DFT results

ThBi (Imma, no. 74) | PBEsol | bulk modulus: 73 GPa